When AuBe5-type ZrCu5 is calculated with r²SCAN, the clean-limit London penetration depth (r2SCAN, with any spin-orbit correction) is 57 nm, the ξ0 (clean limit, r2SCAN + any SOC correction) is 436 nm, the λ⟨ω²⟩ (r2SCAN, with any SOC correction) is 150 meV² and the r2SCAN logarithmically averaged phonon energy ħω_log, with the spin-orbit coupling correction if any is 15.8 meV.
When Ti4Al2CO [No. 164] is calculated with r²SCAN, the clean-limit London penetration depth (r2SCAN, with any spin-orbit correction) is 82 nm, the superconducting coherence length in the clean limit is 1551 nm, the λ⟨ω²⟩ (r2SCAN, with any SOC correction) is 414 meV² and the r2SCAN logarithmically averaged phonon energy ħω_log, with the spin-orbit coupling correction if any is 27.6 meV.
When LiYCu2Ge2 [No. 164] is calculated with r²SCAN, the clean-limit London penetration depth (r2SCAN, with any spin-orbit correction) is 43 nm, the ξ0 (clean limit, r2SCAN + any SOC correction) is 3032 nm, the λ⟨ω²⟩ (r2SCAN, with any SOC correction) is 127 meV² and the r2SCAN logarithmically averaged phonon energy ħω_log, with the spin-orbit coupling correction if any is 14.6 meV.
We ran r²SCAN on HoRu2SiC [Cmcm] and found that its clean-limit London penetration depth (r2SCAN, with any spin-orbit correction) is 68 nm, its ξ0 (clean limit, r2SCAN + any SOC correction) is 925 nm, its λ⟨ω²⟩ (r2SCAN, with any SOC correction) is 421 meV², its r2SCAN logarithmically averaged phonon energy ħω_log, with the spin-orbit coupling correction if any is 22.1 meV and its defect-free depairing current density jdp is 2 MA/cm².
We ran r²SCAN on β′-AgZn and found that its clean-limit London penetration depth (r2SCAN, with any spin-orbit correction) is 24 nm, its ξ0 (clean limit, r2SCAN + any SOC correction) is 10448 nm, its λ⟨ω²⟩ (r2SCAN, with any SOC correction) is 58 meV² and its r2SCAN logarithmically averaged phonon energy ħω_log, with the spin-orbit coupling correction if any is 9.1 meV.
When Li10BaMg2 [No. 69] is calculated with r²SCAN, the clean-limit London penetration depth (r2SCAN, with any spin-orbit correction) is 58 nm, the ξ0 (clean limit, r2SCAN + any SOC correction) is 3053 nm, the λ⟨ω²⟩ (r2SCAN, with any SOC correction) is 164 meV², the r2SCAN logarithmically averaged phonon energy ħω_log, with the spin-orbit coupling correction if any is 14.2 meV and the μ₀H_c(0 K) is 1 mT.
When Tm3AsS2 [Immm] is calculated with r²SCAN, the clean-limit London penetration depth (r2SCAN, with any spin-orbit correction) is 40 nm, the ξ0 (clean limit, r2SCAN + any SOC correction) is 1998 nm, the λ⟨ω²⟩ (r2SCAN, with any SOC correction) is 142 meV², the r2SCAN logarithmically averaged phonon energy ħω_log, with the spin-orbit coupling correction if any is 14.0 meV and the μ₀H_c(0 K) is 3 mT.
When Ca3MgAl8 [No. 160] is calculated with r²SCAN, the clean-limit London penetration depth (r2SCAN, with any spin-orbit correction) is 39 nm, the ξ0 (clean limit, r2SCAN + any SOC correction) is 1226 nm, the λ⟨ω²⟩ (r2SCAN, with any SOC correction) is 267 meV² and the r2SCAN logarithmically averaged phonon energy ħω_log, with the spin-orbit coupling correction if any is 22.1 meV.
When Zr4C3O [No. 65] is calculated with r²SCAN, the clean-limit London penetration depth (r2SCAN, with any spin-orbit correction) is 48 nm, the ξ0 (clean limit, r2SCAN + any SOC correction) is 1139 nm, the λ⟨ω²⟩ (r2SCAN, with any SOC correction) is 867 meV² and the r2SCAN logarithmically averaged phonon energy ħω_log, with the spin-orbit coupling correction if any is 37.4 meV.
When Ag5Al6 [No. 12] is calculated with r²SCAN, the clean-limit London penetration depth (r2SCAN, with any spin-orbit correction) is 36 nm, the ξ0 (clean limit, r2SCAN + any SOC correction) is 4313 nm, the λ⟨ω²⟩ (r2SCAN, with any SOC correction) is 212 meV² and the logarithmic average phonon frequency ω_log is 17.5 meV.
When C40 NbSi2 [No. 180] is calculated with r²SCAN, the clean-limit London penetration depth (r2SCAN, with any spin-orbit correction) is 66 nm, the ξ0 (clean limit, r2SCAN + any SOC correction) is 2064 nm, the λ⟨ω²⟩ (r2SCAN, with any SOC correction) is 366 meV² and the logarithmic average phonon frequency ω_log is 28.5 meV.
When PdGe2 [No. 58] is calculated with r²SCAN, the clean-limit London penetration depth (r2SCAN, with any spin-orbit correction) is 45 nm, the ξ0 (clean limit, r2SCAN + any SOC correction) is 1019 nm, the λ⟨ω²⟩ (r2SCAN, with any SOC correction) is 133 meV² and the logarithmic average phonon frequency ω_log is 14.1 meV.
We ran r²SCAN on Nb5Al2C3 [No. 166] and found that its clean-limit London penetration depth (r2SCAN, with any spin-orbit correction) is 69 nm, its ξ0 (clean limit, r2SCAN + any SOC correction) is 2525 nm, its λ⟨ω²⟩ (r2SCAN, with any SOC correction) is 653 meV², its r2SCAN logarithmically averaged phonon energy ħω_log, with the spin-orbit coupling correction if any is 29.6 meV and its μ₀H_c(0 K) is 1 mT.
When La6ZnSi2 [Immm] is calculated with r²SCAN, the clean-limit London penetration depth (r2SCAN, with any spin-orbit correction) is 159 nm, the ξ0 (clean limit, r2SCAN + any SOC correction) is 183 nm, the λ⟨ω²⟩ (r2SCAN, with any SOC correction) is 64 meV², the r2SCAN logarithmically averaged phonon energy ħω_log, with the spin-orbit coupling correction if any is 7.1 meV and the μ₀H_c(0 K) is 9 mT.